Simulation summary

Task: estimate the DFT (PBEsol) result for a neutral Pd vacancy defect (VPd) (next to 2 Au, 6 Pd and 4 Zn) in Pd₅Au₂Zn₂ in C2/m (supercell size: 36 atoms, reference: pure elements).
Answer: ΔEf 1.11 eV

Task: estimate the BEEF-vdW result for neutral antisite Ga on the N sublattice (GaN) in Sc₄InGaN₂ in P6̄m2 (supercell size: 32 atoms, reference: pure elements) (remark: doubtful: it includes the strain energy of another functional's geometry).
Answer: ΔEf 6.65 eV

Task: estimate the MACE-MPA-0 (machine-learned potential) result for a neutral Mn vacancy defect (VMn) in ZrMnGa₅ in P4/mmm (supercell size: 28 atoms, reference: pure elements).
Answer: ΔEf 0.12 eV

Q: What does HSE06 hybrid DFT give for a neutral Mo vacancy defect (VMo) in MoIr₅Al₄ in P4/mmm (supercell size: 40 atoms, reference: pure elements) (remark: doubtful: it includes the strain energy of another functional's geometry)?
A: The ΔEf is 3.53 eV.

Task: estimate the PET-OMAD-S+D3(BJ) (machine-learned potential) result for a neutral Zn vacancy defect (VZn) (next to 4 Se) in CdZn₃S₂Se₂ in P4̄m2 (supercell size: 32 atoms, reference: pure elements).
Answer: ΔEf 3.23 eV

Task: estimate the PET-OMat-S (machine-learned potential) result for neutral antisite Al on the Sc sublattice (AlSc) (site 3 of 4) in Sc₉ZrAl₂ in P4/mmm (supercell size: 24 atoms, reference: pure elements).
Answer: ΔEf -0.58 eV

Task: estimate the DFT (PBEsol) result for a neutral Co vacancy defect (VCo) (11-fold site) in CaCo₆Sb₄ in P6̄m2 (supercell size: 33 atoms, reference: pure elements).
Answer: ΔEf 0.27 eV

Q: What does DFT (PBEsol) give for a neutral Cr-on-Ta antisite in Ta2CrPd9 in P4/mmm (24-atom cell, from the pure elements)?
A: The ΔEf is 1.31 eV.

Q: What does DFT (PBEsol) give for neutral antisite Hg on the Mg sublattice (HgMg) in MgCd₂HgTe₄ in I4̄2m (supercell size: 40 atoms, reference: pure elements)?
A: The ΔEf is 1.34 eV.

Task: estimate the r2SCAN+D3(BJ) result for a neutral Hf vacancy defect (VHf) in HfTiSnS₆ in P3m1 (supercell size: 36 atoms, reference: pure elements) (remark: doubtful).
Answer: ΔEf 9.86 eV

Task: estimate the PET-MAD-S 1.6 (machine-learned potential) result for a neutral Sc interstitial (Scᵢ) in Sc₅Sb₄Se in Immm (supercell size: 30 atoms, reference: pure elements).
Answer: ΔEf 2.77 eV

Q: What does r2SCAN+SOC give for a neutral Ru vacancy (site 1 of 3) in Ti3Ta2NbRu6 in I4mm (24-atom cell, from the pure elements) (remark: doubtful: it includes the strain energy of another functional's geometry)?
A: The ΔEf is 1.82 eV.

Q: What does r2SCAN meta-GGA give for a neutral Cr vacancy defect (VCr) (next to 2 Cr and 10 Ni) in Cr₃Ni₅ in Cmmm (32-atom supercell, Ni-rich conditions)?
A: The ΔEf is 4.87 eV.

Q: What does PET-OMat-S+D3(BJ) (machine-learned potential) give for a neutral As vacancy defect (VAs) (site 4 of 7) in Al₆BAs₇ in R3m (supercell size: 56 atoms, reference: pure elements)?
A: The ΔEf is 3.57 eV.

Task: estimate the PET-OMAD-S+D3(BJ) (machine-learned potential) result for a neutral Se vacancy defect (VSe) (site 2 of 7) in Hf₃TiSSe₇ in P3m1 (supercell size: 36 atoms, reference: pure elements).
Answer: ΔEf 3.44 eV

Task: estimate the DFT (PBEsol) result for a neutral In vacancy defect (VIn) (site 1 of 3) in In₅AlSb₆ in P4̄m2 (supercell size: 24 atoms, reference: pure elements) (remark: doubtful).
Answer: ΔEf 2.28 eV

Task: estimate the MACE-MPA-0 (machine-learned potential) result for a neutral Ti vacancy defect (VTi) in Ti₂MnFe in Fm3̄m (supercell size: 32 atoms, reference: pure elements).
Answer: ΔEf 3.98 eV

Task: estimate the r2SCAN+rVV10 result for a neutral Co vacancy defect (VCo) in Fe₂CoNi₃ in Cmmm (supercell size: 36 atoms, reference: pure elements).
Answer: ΔEf 1.95 eV

Q: What does TM give for neutral interstitial N (Nᵢ) in TiTaAl₄ in I4̄m2 (supercell size: 24 atoms, reference: pure elements) (remark: doubtful: it includes the strain energy of another functional's geometry)?
A: The ΔEf is -0.78 eV.

Task: estimate the r2SCAN+rVV10 result for a neutral Nb vacancy defect (VNb) in Nb₂CrMn in P4/mmm (supercell size: 32 atoms, reference: pure elements).
Answer: ΔEf 5.26 eV

Task: estimate the PET-OMat-S (machine-learned potential) result for a neutral Pt vacancy in Mn3Co4Pt in P4mm (32-atom cell, from the pure elements).
Answer: ΔEf 2.44 eV

Q: What does DFT (PBEsol) give for neutral antisite N on the C sublattice (NC) in Hf₂CN in R3m (supercell size: 28 atoms, reference: pure elements)?
A: The ΔEf is -2.54 eV.

Task: estimate the r2SCAN-L result for a neutral Pt vacancy defect (VPt) (12-fold site) in YPt₃P in I4mm (supercell size: 25 atoms, reference: pure elements) (remark: doubtful: it includes the strain energy of another functional's geometry).
Answer: ΔEf 1.41 eV

Task: estimate the PET-OMat-S (machine-learned potential) result for a neutral Pd vacancy defect (VPd) (next to 4 La and 8 Pd) in LaPd₆In in P4/mmm (supercell size: 32 atoms, reference: pure elements).
Answer: ΔEf 1.08 eV